Calculated properties

Q: What does GGA-PBEsol give for LaHf₂N₃ (space group P-3m1)?
A: The ρ is 11.38 g/cc, the decomposition energy ΔE_d (compound minus competing phases) is -19 meV atom⁻¹ and the N(E_F) is 0.27 per eV per atom.

Task: estimate the r²SCAN result for the (01-18) Al₂Ti₅N₃ surface (space group R-3m).
Answer: vacuum work function 3.5 eV

Task: estimate the HSEsol result for ordered Mg₀.₉₃₇₅Zn₀.₀₆₂₅GeSb₁.₉₃₇₅P₀.₀₆₂₅ (space group P1).
Answer: net spin moment 0.0 μB/atom

Task: estimate the r2SCAN+U result for Ca₂MnCr₂VO₈ (space group Pc).
Answer: shear modulus of elasticity 101 GPa and elastic modulus 256 GPa

Task: estimate the HSE06+D3 result for BiTi₆S₁₃Cl (space group P1).
Answer: net spin moment 0.0 μB/atom

Task: estimate the HSE result for Ca2LaGa2ZrSi2BO14 (space group C2).
Answer: net spin moment 0.0 μB/atom

Q: What does HSE give for Mg4Ti3O10 (space group C2)?
A: The optical dielectric constant is 3.74, the lowest optical phonon frequency ω_opt(Γ) is 114 cm⁻¹ and the highest Γ-point phonon frequency including LO–TO splitting is 805 cm⁻¹.

Task: estimate the HSE result for Ce₇SnO₁₆ (space group Fm-3m).
Answer: computed VBM–CBM gap 3.2 eV

Task: estimate the r²SCAN result for the (21-30) surface of B6AsP5 (space group P31m).
Answer: specific surface energy 1.6 J m⁻²

Task: estimate the r²SCAN result for BaSc₆Se₉ (space group P-31m).
Answer: ΔE_f -2.0 eV per atom

Task: estimate the r²SCAN result for AgScS₂ (space group P3m1).
Answer: ΔE_f -1.4 eV per atom

Task: estimate the RPBE result for the (31-2) Y₅GaTe₄ surface (space group C2/m).
Answer: RPBE E_ads(NH₃, molecular) -0.74 eV

Q: What does HSE06+D3 give for AuAlTe₂ (space group I-42d)?
A: The computed VBM–CBM gap is 1.4 eV.

Task: estimate the B3LYP result for the neutral V_{O} defect in Ca₂PbSnSi₂O₁₀ (space group P-1).
Answer: vacancy-induced change in total magnetic moment 0.00 μB

Q: What does r2SCAN+rVV10 give for NbSe₂ (space group P6₃/mmc)?
A: The ρ is 6.30 g/cc, the decomposition energy ΔE_d (compound minus competing phases) is 21 meV atom⁻¹, the E_coh is 5.05 eV per atom and the N(E_F) is 0.49 per eV per atom.
Measurements on NbSe2 (hexagonal, P63/mmc) find a density of 6.3 g/cm³ (298 K).

Task: estimate the r²SCAN result for YAgS2 (space group Pnma).
Answer: B_0 61 GPa